Calculated properties

* FeSiB [C2/m], (11-1) surface, ending in Si over B: DFT (r2SCAN) isotropic surface stress f (tensile positive) -0.7 N/m
* NiV2Te2O10 [P-1, No. 2], (001) surface plane, top layer O, then O and V: r2SCAN+U isotropic surface stress f (tensile positive) 0.4 N/m
* Pd3Sn4 [C2/m], (001) surface, ending in PdSn over Sn: DFT (r2SCAN) isotropic surface stress f (tensile positive) 0.6 N/m
* rock salt HoS, (111) surface plane, top layer half a layer of S, then Ho: DFT (r2SCAN) isotropic surface stress f (tensile positive) 1.1 N/m
* Ag2ZnI4 [Pmn21, No. 31], (110) surface plane, top layer Zn, then I: r2SCAN+rVV10 isotropic surface stress f (tensile positive) 0.2 N/m
* Pa3Sb4 [I-43d, No. 220], (100) surface plane, top layer half a layer of Pa, then 2 Sb: r2SCAN+rVV10 isotropic surface stress f (tensile positive) 0.7 N/m
* Ca5Au2 [C2/c, No. 15], (110) surface plane, top layer Ca, then Au: DFT (r2SCAN) isotropic surface stress f (tensile positive) 0.4 N/m
* EuF2 [Fm-3m], (111) surface, ending in F over Eu: DFT (r2SCAN) isotropic surface stress f (tensile positive) 1.0 N/m
* V3Sn [Pm-3n, No. 223], (100) surface plane, top layer half a layer of V, then V2Sn: DFT (r2SCAN) isotropic surface stress f (tensile positive) 1.7 N/m
* Cd4TeSeS2 [I-42m], (102) surface, ending in Cd over Cd2TeSeS2: r2SCAN+rVV10 isotropic surface stress f (tensile positive) 0.3 N/m
* TmAu3 [Pmmn, No. 59], (010) surface plane, top layer half a layer of Au, then TmAu: DFT (r2SCAN) isotropic surface stress f (tensile positive) 1.0 N/m
* Sb2Te3 [C2/m], (10-1) surface, ending in Te over Sb: r2SCAN+rVV10 isotropic surface stress f (tensile positive) 0.1 N/m
* tokyoite (Ba2MnV2O8(OH)), (001) surface plane, top layer 2 O, then Ba: r2SCAN+U isotropic surface stress f (tensile positive) 0.7 N/m
* EuC2 [I4/mmm], (001) surface, ending in C over Eu: DFT (r2SCAN) isotropic surface stress f (tensile positive) 0.7 N/m
* NbCrSi [P-62m, No. 189], (10-10) surface plane, top layer Nb, then Si: DFT (r2SCAN) isotropic surface stress f (tensile positive) 2.4 N/m
* half-Heusler HfRhSb [F-43m], (100) surface, ending in half a plane of Rh over HfSb: DFT (r2SCAN) isotropic surface stress f (tensile positive) 1.5 N/m
* Ca4NiO6 [R-3c, No. 167], (10-11) surface plane, top layer half a layer of Ni, then O: r2SCAN+U isotropic surface stress f (tensile positive) 0.9 N/m
* WAlB [Cmcm], (100) surface, ending in WAlB over WAlB: DFT (r2SCAN) isotropic surface stress f (tensile positive) 3.0 N/m
* Th3Tl5 [Cmcm, No. 63], (111) surface plane, top layer Th, then Th and 3 Tl: DFT (r2SCAN) isotropic surface stress f (tensile positive) 1.3 N/m
* MgTe [P42/mnm, No. 136], (001) surface plane, top layer MgTe, then MgTe: r2SCAN+rVV10 isotropic surface stress f (tensile positive) 0.1 N/m
* Rb2CdCl4 [I4/mmm], (101) surface, ending in half a plane of Cl over Rb: r2SCAN+rVV10 isotropic surface stress f (tensile positive) -0.1 N/m
* Ba3Mn2WO9 [P-3m1, No. 164], (10-11) surface plane, top layer half a layer of BaO, then MnO2: DFT (r2SCAN) isotropic surface stress f (tensile positive) -0.3 N/m
* pyrite-type IrO2, (110) surface plane, top layer O, then Ir2O2: DFT (r2SCAN) isotropic surface stress f (tensile positive) 0.3 N/m
* CeAg2Ge2 [I4/mmm, No. 139], (001) surface plane, top layer half a layer of Ag, then Ge: DFT (r2SCAN) isotropic surface stress f (tensile positive) 0.0 N/m